{"formula": "aqueous cleavage of the Si-O bond of Si(OH)2-O in the ring Si(OH)2O(Si(OH)2O) (a cluster model of strained SiO2) by water (helped by H3PO4)", "case": "3 additional explicit water molecules, 1 M etchant, associative mechanism", "xc": "PBE0-D3(BJ)/SMD//B3LYP-D4", "remark": "this method missed its lab check", "G_rel of the 2nd TS (H transfer, 25 °C, reference: reactants at infinite separation) [kJ mol⁻¹]": 10.4, "Gibbs free energy of the second intermediate (adduct) relative to the separated reactants at 25 °C [kJ mol⁻¹]": 13.0}
{"formula": "an extra Ni atom in amorphous Ni55W45", "case": "relaxed from the largest voids, mean over sites", "xc": "r²SCAN", "remark": "not checked against measurements; a learned potential made the glass; a lower path may be missing", "saddle-point solution energy of the lowest-barrier hop vs. bulk Ni [eV]": 1.84}
{"formula": "Ge(100)-(2×1) with every dimer capped by one OH and one H, the OH groups aligned on one side of the row", "case": "C atom (in C8H25HfN4; bonded to 3 H and N; C-N 1.48 Å; one of 4 alike) of reacted Hf(NMe2)4 (turned into C8H26HfN4O (with H2O from the slab, on Ge and O)), coverage = 0.78/nm2", "xc": "r²SCAN+rVV10", "remark": "other products may be lower", "min. C-H bond distance [Å]": 1.09, "maximum bond distance r_max(C–H) [Å]": 1.10, "height z (z = 0 at the top heavy atom of the adsorbate-free surface) [Å]": 1.0}
{"formula": "β-Si₃N₄(0001) with 6.0 NH₂/nm² and 6.0 NH/nm²", "case": "band of the symmetric N-H stretch of NH2 bonded to Hf (the lower in wavenumber of 2 such; one mode per cell) at the reacting site after the step N-HfCl2(NH2)* + NH3 → N-HfCl(NH2)2* + HCl (earlier: HfCl4 binds at N-H and loses Cl as HCl, then NH3 replaces the grafted group's Cl with NH2, releasing HCl), supercell cross-section 1.5 nm²", "xc": "r²SCAN+rVV10", "remark": "the product may have lower forms", "avg. bond length (stretching bonds) [Å]": 1.019, "Cartesian IFC between the bonded atoms in the bond direction [eV/Å²]": 39.6}
{"formula": "zinc blende AlN co-doped with 8.33% Be and 8.33% Zr on the cation sites", "case": "zero external stress, random alloy modelled by one Al₄₀Be₄Zr₄N₄₈ SQS", "xc": "GGA-PBEsol", "remark": "not checked against measurements", "unit-cell dimension a [Å]": 4.398}
{"formula": "the aqueous cleavage of the Si-P bond of Si(OH)3-PH2 (a cluster model of phosphorus-doped silicon) by F⁻", "case": "3 further explicit waters, etchant at 1 mol/L, associative path", "xc": "PBE0-D3(BJ)/SMD//B3LYP-D4", "remark": "this method missed its lab check; the change with temperature is unreliable", "log10 of the Eyring rate constant per bond (s⁻¹) at 80 °C and 1 M etchant": 5.2}
{"formula": "bare Cu(110) substrate", "case": "ordered monolayer of the carboxylic acid C9H18O2 (R-COOH → RCOO* + ½ H2, R = octyl), 2-molecule cell, 4.46 molecules/nm²", "xc": "rev-vdW-DF2", "remark": "this kind of calculation missed its lab check", "monolayer thickness (top atom of the uncoated surface to top atom of the molecules, excluding H) [Å]": 11.1}
{"formula": "amorphous In-Zn oxide (In:Zn = 5:1)", "case": "O atom (bonded to 3 In; to 4 In without the defect; 1.88 Å from the defect) at interstitial H (charge +1; as a hydroxyl; nearest metals In at 2.6 Å, In at 2.6 Å, In at 2.6 Å, In at 2.8 Å and In at 3.4 Å)", "xc": "HSE06 on r²SCAN geometries", "remark": "such values missed their lab check; a learned potential made the glass", "¹⁷O quadrupolar coupling constant C_Q [MHz]": 3.72}
{"formula": "the reaction MoCp(CO)2(NO)* → Mo(CO)2(NO)* + (Cp)* on Mo(110) precovered with 11.4 O per nm²", "case": "1.75 nm² cell", "xc": "harmonic transition-state theory on RPBE//rev-vdW-DF2", "remark": "the layer has a lower arrangement that the search missed; the layer rearranges into a higher form than its reference, and a lower one may exist; may be too fast, as any rise to the separated fragments isn't counted", "log10 of the probability of reaction per impinging gas molecule at 300 °C, provided the layer does not block it": -37.6}
{"formula": "low-cristobalite SiO₂ (101) facet terminated by single silanols at 4.9/nm²", "case": "O atom (in C4H10O2Sb; bonded to C and Sb; accepting an H bond from O) of the adsorbed product of the step O-H* + Sb(OEt)3 → O-Sb(OEt)2* + EtOH, coverage = 0.61/nm2", "xc": "HSE06 ΔSCF on r²SCAN+rVV10 geometries", "remark": "its lab check passed, but had no case like this; the product may have lower forms; less sure, as electrons probably drifted into a level that the hole pulls down", "O 1s core-level binding energy (CLBE, from the surface's pre-adsorption vacuum level, aligned to one measured peak) [eV]": 537.16, "O 1s core-level shift with respect to the substrate line [eV]": -0.79}
{"formula": "step SiH₃OCH(CH₃)₂* → CH₃CH(CH₃)O* + SiH₃* on the (131) surface of C54-TiSi₂ (a < b < c) with Si/Ti termination", "xc": "harmonic transition-state theory on rev-vdW-DF2", "remark": "this method missed its lab check on barriers; no saddle, as the path falls straight to the products", "log10(kf/s⁻¹) at 200 °C": 12.9, "log10(kf/s⁻¹) at 300 °C": 12.9, "log10(kf/s⁻¹) at 400 °C": 12.9, "log10 of the site-normalized backward rate constant in s⁻¹ at unit coverages, 300 °C": 5.4, "log10 of the reactive sticking coefficient at 300 °C": 0.0}
{"formula": "rutile titanium(IV) oxide", "sg": "P4₂/mnm", "case": "titanium-site ruthenium (Ru_Ti), charge +3, spin 1/2, about Cs symmetry, nucleus: O with 3 Ti at 1.84 to 2.01 Å, 4.6 Å from the atom with the most spin, mean of 4 alike", "xc": "HSE", "¹⁷O Fermi contact term [MHz]": -0.89, "axial component of the ¹⁷O hyperfine tensor, (A∥ − A_iso)/2 [MHz]": -0.56, "CQ(¹⁷O) [MHz]": 1.77, "η": 0.80, "spin density integrated over the atom's Voronoi cell [electrons]": 0.003, "p contribution to the site's PAW-sphere spin magnetisation [electrons]": 0.002}
{"formula": "hexagonal lanthanum sesquioxide", "sg": "P-3m1", "case": "vacancy–zirconium defect pair (Vac_La–Zr_La), charge -2, atom: O with 1 Zr at 2.08 Å and 3 La at 2.48 to 2.92 Å, 2.1 Å from the defect", "xc": "r²SCAN", "O Bader charge q (ground state) [e]": -1.39, "change in O Bader charge relative to the perfect crystal [e]": 0.05}
{"formula": "molybdenum mononitride", "sg": "Pnma", "case": "magnesium diffusion by exchange with a vacancy, on the Mo site, paired with a V_Mo, axes b < c < a", "xc": "optB86b-vdW on r²SCAN geometries", "remark": "not checked against measurements; the perfect host can distort, which makes this less sure; a structure wasn't relaxed in its final electronic state", "binding energy of the solute–vacancy pair (positive values mean binding) [eV]": 0.29}
{"formula": "gas-phase dissociative electron attachment e⁻ + AsMe2(tBu) → AsMe(tBu) + CH3⁻", "xc": "B2GP-PLYP-D3(BJ)//ωB97X-D3(BJ)", "remark": "not checked against measurements", "thermodynamic threshold energy at 0 K [eV]": 2.73}
{"formula": "gas-phase reaction of Rh(CH₂CHCH₂)(CO)₂ with CH₄ giving the oxidative-addition product RhH(CH₂CHCH₂)(CH₃)(CO)₂", "xc": "transition-state theory with Eckart tunneling on PW6B95-D3(BJ)//ωB97X-D3(BJ)", "remark": "the same calculation in ωB97M-V missed its lab check on rates; may be far slower at low pressure", "base-10 logarithm of the limiting high-pressure rate constant k∞ in cm³ molecule⁻¹ s⁻¹ at 100 °C": -37.0, "base-10 logarithm of the limiting high-pressure rate constant k∞ in cm³ molecule⁻¹ s⁻¹ at 200 °C": -31.9, "base-10 logarithm of the limiting high-pressure rate constant k∞ in cm³ molecule⁻¹ s⁻¹ at 300 °C": -28.6, "base-10 logarithm of the limiting high-pressure rate constant k∞ in cm³ molecule⁻¹ s⁻¹ at 400 °C": -26.1}
{"formula": "platinum dialuminide", "sg": "Fm-3m", "case": "copper diffusion by exchange with a vacancy, substitutional on the Al site, paired with an Al vacancy, chemical potentials limited by the elemental phases or spontaneous vacancy formation, competing compounds neglected", "xc": "PBEsol on r²SCAN geometries", "remark": "the same calculation in r2SCAN missed its lab check; diffusion in real samples may be far faster", "activation energy for diffusion including vacancy formation in the platinum-rich limit [eV]": 2.09, "activation energy for diffusion including vacancy formation in the aluminum-rich limit [eV]": 3.39}
{"formula": "elemental silicon-I", "case": "tellurium–antimony defect pair (Te_Si–Sb_Si), charge 0, spin 1/2, about C3v symmetry, nucleus: Si with 4 Si at 2.36 Å, 4.46 Å from the atom with the most spin, mean of 3 alike", "xc": "HSE", "remark": "the cell is far too small for this state; the isotropic part lacks core polarization", "Fermi-contact hyperfine coupling a for silicon-29 [MHz]": -21.6, "²⁹Si anisotropic hyperfine parameter b (with A∥ = a + 2b) [MHz]": 0.12}
{"formula": "ferroelectric o-phase (Pca21) HfO₂ (001) layer between two grounded Mo (110) contacts", "case": "8 cation planes thick, bcc Mo strained to fit the film, abrupt single-domain model, polarization counted from cubic fluorite, with 1/2 H added for each outermost cation at its top interface, polarized away from the top interface", "xc": "LDA on r²SCAN+rVV10 geometries", "remark": "not checked against measurements", "internal electric field along the film normal (positive along the polarization) [MV/cm]": 3.0}
{"formula": "MgZn₇Se₈ (magnesium zinc selenide)", "sg": "F-43m", "case": "magnesium-site carbon (C_Mg), chemically ordered alloy", "xc": "HSE", "zero-phonon line (ZPL) for electron capture at q = +2 [eV]": 1.51, "dFC (electron capture, initial charge state +2) [eV]": 0.74, "average phonon energy ⟨ħω⟩ for electron trapping at a defect of charge +2 [meV]": 18, "lower limit on the Huang–Rhys factor for electron capture by a center of charge +2": 40.9, "classical activation energy for non-radiative electron capture by a centre of charge +2 [eV]": 0.20, "free-to-bound emission peak (radiative electron capture, initial q = +2) [eV]": 0.77}
{"formula": "adsorbate-free Ir(111)", "case": "gain peak (mostly the Si-H stretch of SiH bonded to three Ir) in the infrared difference spectrum (after less before, reacting groups only, field normal to the surface, 20 cm-1 line width) of the step SiH3* → SiH2* + H* (earlier: SiH4 dissociates at its bond to H), supercell cross-section 1.0 nm²", "xc": "r²SCAN+rVV10", "remark": "not checked against measurements; one H had left the Si atom beforehand, which the equation doesn't show; the product may have lower forms", "IR intensity gain per cell, expressed as a single line of equal peak height [km/mol]": 29}
{"formula": "indium gallium zinc oxide", "sg": "P2/m", "case": "vacancy–tungsten defect pair (Vac_Ga–W_In), cation-ordered structure, In site coordinated by 6 O, average distance 2.19 Å, total magnetic moment 2 μB for q = +2 and 1 μB for q = +1", "xc": "DD-r²SCAN", "remark": "such values missed their lab check", "Franck–Condon shift dFC in charge state +2, from the geometry of charge state +1 [eV]": 1.04, "SHR in charge state +2, from the geometry of charge state +1": 37, "effective phonon energy at charge +2, +2/+1 configuration coordinate [meV]": 24, "Franck–Condon shift dFC in charge state +1, from the geometry of charge state +2 [eV]": 1.35, "SHR in charge state +1, from the geometry of charge state +2": 40, "effective phonon energy at charge +1, +2/+1 configuration coordinate [meV]": 30}
{"formula": "amorphous gallium zinc oxide with an atomic Ga:Zn ratio of 2:1", "case": "Ga atom (bonded to 4 O; 3.33 Å from the defect) at an O vacancy holding two H (charge +2; as one H on metal and a hydroxyl; the missing O was bonded to 2 Ga and 1 Zn; nearest metals Ga at 1.8 Å, Ga at 1.9 Å, Zn at 3.2 Å, Ga at 3.4 Å and Ga at 3.5 Å)", "xc": "r²SCAN", "remark": "not checked against measurements; a learned potential made the glass; without the cell's charged background, about 0.2 eV higher per unit of positive charge; with the core hole its sign may differ", "Ga 1s XPS binding energy shift (initial-state approximation) referenced to the mean of all Ga sites in the defect-free film [eV]": 0.23, "initial-state chemical shift of the Ga 1s XPS binding energy from the same atom's defect-free value [eV]": 0.07}
{"formula": "amorphous In-Ga-Zn oxide (In:Ga:Zn = 1:3:6)", "case": "O atom (bonded to 1 Ga and 3 Zn at 1.87 to 2.05 Å), defect-free, quenched sample 8", "xc": "r²SCAN with semicore states", "remark": "such values missed their lab check; a learned potential made the glass", "¹⁷O quadrupolar coupling constant C_Q [MHz]": 2.41}
{"formula": "wurtzite AlN", "sg": "P63mc", "case": "C on N's site next to Hf on Al's site, charge -1, spin 1/2, about Cs symmetry, nucleus: Al with 4 N at 1.85 to 1.90 Å, 5.32 Å from the atom with the most spin, mean of 2 alike", "xc": "PBEsol on HSE06 geometries", "spin density integrated over the atom's Voronoi cell [electrons]": 0.008}
{"formula": "zincite (zinc monoxide)", "case": "magnesium–copper defect pair (Mg_Zn–Cu_Zn), charge 0, spin 1/2, about C1 symmetry, nucleus: O with 3 Zn at 1.96 to 1.97 Å and 1 Cu at 1.99 Å, 1.99 Å from the atom with the most spin", "xc": "r²SCAN on HSE06 geometries", "CQ(¹⁷O) [MHz]": -1.05, "spin density integrated over the atom's Voronoi cell [electrons]": 0.041}
{"formula": "gaseous MnCp(CO)2(NH3)", "case": "name: amminedicarbonyl(cyclopentadienyl)manganese", "xc": "G0W0@ωB97X-D3(BJ)//ωB97X-D3(BJ)", "remark": "not checked against measurements", "BE of occupied level 13 (levels counted from the highest, degeneracies grouped) [eV]": 14.9, "BE of occupied level 14 (levels counted from the highest, degeneracies grouped) [eV]": 17.6, "BE of occupied level 15 (levels counted from the highest, degeneracies grouped) [eV]": 17.6, "BE of occupied level 16 (levels counted from the highest, degeneracies grouped) [eV]": 17.6, "BE of occupied level 17 (levels counted from the highest, degeneracies grouped) [eV]": 17.6, "BE of occupied level 18 (levels counted from the highest, degeneracies grouped) [eV]": 17.9}
{"formula": "Si–Si cleavage step in silicon wet etching by aqueous HF₂⁻ with NH₄⁺ (cluster model SiH₂(OH)-SiH₃)", "case": "3 additional explicit water molecules, 1 M preassociated etchant, associative pathway", "xc": "ωB97M-V/SMD//B3LYP-D4", "remark": "this method missed its lab check; rough, as its top isn't a saddle", "ΔG‡ at 25 °C (maximum rise in G from the reactants or any prior minimum) [kJ mol⁻¹]": 72.7, "log10 of the pseudo-first-order Eyring rate constant per bond in s⁻¹ at 25 °C and 1 mol/L preassociated etchant": 0.1}
{"formula": "HfO2", "sg": "Pca21", "case": "W on Hf's site, net spin 3 μB at charge -1 and 2 μB at charge -2", "xc": "HSE", "remark": "one charge is never the lowest (negative U); such energies were too low in their lab check", "vertical absorption energy for exciting an electron from the defect at charge -2 to the conduction band [eV]": 2.34, "vertical optical emission energy, defect to valence band, charge -2 before capture [eV]": 3.75}
{"formula": "gas-phase electron-impact dissociative ionization e + Pd(O₂CH)₂ → Pd(O₂CH)⁺ + O₂CH + 2e", "xc": "CCSD(T)//ωB97X-D3(BJ)", "remark": "not checked against measurements; spin-contaminated", "thermodynamic threshold energy at 0 K [eV]": 12.64}
{"formula": "elemental rhodium", "sg": "Fm-3m", "case": "titanium atoms randomly occupying rhodium lattice sites, c = 5.8/100 per lattice site", "xc": "GGA-PBEsol", "RMS atomic displacement from lattice sites [Å]": 0.03, "max. principal strain vs. ideal crystal of equal volume, any cell, ±2 % points [%]": 0.1}
{"formula": "amorphous In-Ga oxide (In:Ga = 1:5)", "case": "O atom (bonded to 3 Ga at 1.83 to 1.98 Å), defect-free, quenched sample 3", "xc": "LAK on r²SCAN geometries", "remark": "such values missed their lab check; a learned potential made the glass", "¹⁷O quadrupolar coupling constant C_Q [MHz]": 4.33}